Computed values

According to r2SCAN molecular dynamics, the recoil ejection of F from the surface of m-HfO₂(001), bare and reconstructed, then with O replaced by 2 F at 0.9 per nm² (outermost F atom with 2 F-Hf bonds to the surface, 8.717 eV recoil along the outward surface normal, 1.06 nm² cell, 0 K, single trajectory) (remark: the fragment may still share charge with the slab where its flight was stopped) has a spin moment inside the atomic spheres of the fluorine at 5.85 fs of 0.00 μ_B, a spin moment inside the atomic spheres of the fluorine at 12.29 fs of 0.00 μ_B, a spin moment inside the atomic spheres of the fluorine at 18.37 fs of 0.00 μ_B, a spin moment inside the atomic spheres of the fluorine at 26.67 fs of 0.00 μ_B, a spin moment inside the atomic spheres of the fluorine at 36.1 fs of 0.00 μ_B and a spin moment inside the atomic spheres of the fluorine at 46.57 fs of 0.32 μ_B.
According to r2SCAN molecular dynamics, the recoil ejection of F from the surface of F/Ge(100) at a coverage of 12.5 nm⁻² (substrate initially bare with p(2×2) buckled dimers) (5.395 eV F recoil perpendicular to and away from the surface, outermost site, 1 F–Ge surface bond, cell area 1.28 nm², 0 K, one run) has a spin moment inside the atomic spheres of the fluorine at 7.74 fs of 0.00 μ_B, a spin moment inside the atomic spheres of the fluorine at 17.82 fs of 0.00 μ_B, a spin moment inside the atomic spheres of the fluorine at 31.9 fs of 0.54 μ_B, a spin moment inside the atomic spheres of the fluorine at 47.17 fs of 0.60 μ_B and a spin moment inside the atomic spheres of the fluorine at 70.05 fs of 0.64 μ_B.
According to r2SCAN molecular dynamics, the recoil ejection of F from the surface of clean Al(110) surface after addition of 2.2 F/nm² (7.01 eV F recoil perpendicular to and away from the surface, outermost site, 1 F–Al surface bond, cell area 0.90 nm², 0 K, one run) has a spin moment inside the atomic spheres of the fluorine at 6.65 fs of 0.00 μ_B, a spin moment inside the atomic spheres of the fluorine at 14.4 fs of 0.00 μ_B, a spin moment inside the atomic spheres of the fluorine at 21.99 fs of 0.00 μ_B, a spin moment inside the atomic spheres of the fluorine at 32.55 fs of 0.30 μ_B, a spin moment inside the atomic spheres of the fluorine at 44.51 fs of 0.40 μ_B and a spin moment inside the atomic spheres of the fluorine at 55.23 fs of 0.44 μ_B.